Calculated properties

formula; symmetry; case; theory; ionization energy [eV]
Li₂ZnSi₃(11-20) surface; No. 156; thickness t = 4.1 Å; GGA-PBEsol; 3.6